Formula, Space group, System, Functional, Result
AgAuGeO2, No. 15, -, r2SCAN, mean bond length at the Ge site for 2-fold coordination 1.912 Å
ordered YSi1.5Ge1.5, No. 12, 2 + 2 superlattice, r2SCAN, mean bond length at the Ge site for 2-fold coordination 2.555 Å; mean bond length at the Si site for 2-fold coordination 2.467 Å